Computed values

The reaction [C5H13O2Si]* + Mo(CO)6 → [C5H13O2Si]Mo(CO)5* + CO at a full inhibitor layer of trimethoxy(propyl)silane (bound by Si(nPr)(OMe)3 → SiC5H13O2* + CH2O* + ½ H2; 2.0 per nm²) on bare W(110) (1.48 nm² cell) was studied in optB88-vdW//r2SCAN+rVV10 (remark: not checked against measurements; the separated products may be too high), where its reaction energy from the separated reactants to the separated products equals 1.08 eV.
Within DLPNO-CCSD(T)/CBS//B3LYP-D4 plus ωB97M-V/SMD solvation, Si-Ge bond breaking by F⁻(aq) in SiGe modeled as a SiH(OH)₂-GeH₃ cluster (3 additional explicit water molecules, 1 M etchant, associative mechanism) (remark: this method missed its lab check; the change with temperature is unreliable; ωB97M-V's barriers for Ge and SiGe are far above those from measured etch rates) is found to have a log10 of the reaction rate per bond in 1/s from the Eyring equation at 80 °C with 1 M etchant of 4.2.
Within r2SCAN+rVV10, TaCl5 adsorbed on bare α-quartz SiO2(0001), closed by siloxane bridges (coverage 0.70 per nm², intact) is found to have a surface deformation energy of 0.01 eV, an adsorbate strain energy (distortion/interaction analysis) of 0.09 eV, a ΔE_int of the deformed adsorbate and slab of -0.52 eV, an E_ads,nl (nonlocal dispersion part of the adsorption energy) of -0.37 eV, a zero-point vibrational energy difference upon adsorption of 0.01 eV and a top harmonic vibrational wavenumber of the adsorbate of 426 cm^-1.
Within r2SCAN with a full core hole, an O atom (neighbours Ga at 1.88 Å (which has 5 O), Zn at 2.10 Å (5 O), In at 2.14 Å (5 O), In at 2.35 Å (5 O); 2.62 Å from the defect) at an O vacancy (charge 0; the missing O was bonded to 3 In and 1 Zn; nearest metals Zn at 1.6 Å, In at 2.0 Å, In at 2.3 Å, In at 2.5 Å and Zn at 3.0 Å) in amorphous InGaZnO₄ (a-InGaZnO₄) (remark: such values missed their lab check; a learned potential made the glass) is found to have a chemical shift of the O K absorption edge onset vs. the same atom with the defect absent of -0.70 eV and a shift of the intensity-weighted mean energy of the O K-edge absorption vs. the same atom with the defect absent of 0.06 eV.
The etch step *HfF5 + HCl(g) → *HfF5-Cl + H (on 1 O) (HCl splitting its H-Cl bond) on a-HfO₂ with an areal fluorine density of 6.7×10¹⁴ cm⁻² (at a site where one Hf atom starts bonded to F at 1.89, F at 2.06, F at 2.09, F at 2.15, F at 2.16, O at 1.96 Å, 1.19 nm² cell) was studied in rev-vdW-DF2//r2SCAN+rVV10 (remark: not checked against measurements; one patch of a glass that a learned potential made; one site of one small amorphous model; the surface is metastable, as it has a lower form), where its intrinsic barrier from the adsorbed state equals 0.32 eV, its relative energy of the transition state, with the separated reactants as zero equals 0.01 eV, its reverse barrier equals 0.20 eV and its effective activation energy Ea,eff (largest uphill climb from any state to a later one) equals 0.32 eV.
the reaction cyclo[C(C)CHCHC(CC)CHCH]* → cyclo[C(C)CCHC(CC)CHCH]* + H* on Ru(0001) was studied in rev-vdW-DF2 (remark: not checked against measurements), where its ΔE of reaction with adsorbates at infinite separation equals 0.39 eV.
Pca2₁ HfO₂ with 6.25% Er on cation sites, compensated by vacancies on 1.56% of O sites (biaxially strained (0%) (001) film, one Hf₃₀Er₂O₆₃ special quasi-random supercell, monodomain state, direction 1 the long axis and direction 3 the polar axis, with P measured from fluorite) was studied in PBEsol (remark: not checked against measurements), where its elastic constant C44 equals 85 GPa, its elastic constant C55 equals 81 GPa and its elastic constant C66 equals 119 GPa.
Within RPBE//rev-vdW-DF2, the elementary step SiHF₃* + * → SiF₃* + H* on C54-TiSi₂(111) with Si termination (remark: a pose with a barely broken bond is lower; DFT didn't follow the whole path) is found to have a reaction barrier measured from the adsorbed reactant of 0.58 eV.
Within r²SCAN, interstitial O₂ in amorphous In-Ga-O (In:Ga = 1:1) (site next to a void, relaxing at q = 0 to triplet O₂ with no O–metal bonds) (remark: a learned potential made the glass; not checked against measurements, and a related check on crystals missed; one site in one model) is found to have a trap depth Ec − Et (-1/0) of 0.11 eV.
Coᵢ in corundum (Al₂O₃) (minimum-energy configuration at every charge state) was studied in HSE06 (remark: not checked against measurements), where its variation in defect formation energy with Fermi level at the top of the valence band, charge state +3, isotropic volume change of -1.5% equals 309 meV, its variation in defect formation energy with Fermi level at the top of the valence band, charge state +3, isotropic volume change of +1.5% equals -300 meV, its ΔE_form (-2% biaxial strain, (001) plane, q = +3, EF at VBM) equals 484 meV, its ΔE_form (+2% biaxial strain, (001) plane, q = +3, EF at VBM) equals 205 meV, its change in defect formation energy at -1% strain under uniaxial stress along [100], charge state +3, Fermi level at the VBM equals 85 meV and its change in defect formation energy at +1% strain under uniaxial stress along [100], charge state +3, Fermi level at the VBM equals 36 meV.
Within LAK, SrPt₃Al₂ (P6/mmm) (remark: not checked against measurements; the lattice has imaginary phonons at 295 K in one or more functionals) is found to have a Fermi surface area (both spin channels included) of 20.0 Å⁻², a Fermi velocity averaged over the Fermi surface of 10.6 ×10⁵ m/s and a Fermi-level DOS per atom of 0.242 states/(eV atom).
Within transition-state theory on optB88-vdW//r2SCAN+rVV10, AlCl3 adsorbed on amorphous Si₃N₄, surface groups: 4.3 NH₂/nm² + 4.3 NH/nm² (1.16 nm² slab cell, gas phase at 10 Pa) (remark: not checked against measurements; one patch of a glass that a learned potential made; the slab has a lower form) is found to have a log10 θeq of the intact molecule at 250 °C, neglecting reactions of 0.0.